DFT results

1. Hf2Ti2S7Se (Cm): DFT-PBEsol ΔEf -1.43 eV per atom
2. Si11GeN16 (P1), +2% strain along the [001] axis, no transverse cell relaxation: SevenNet-l3i5+D3(BJ) (machine-learned potential) strain energy per atom 5.079 meV/atom, σ (uniaxial, tension positive) 7.574 GPa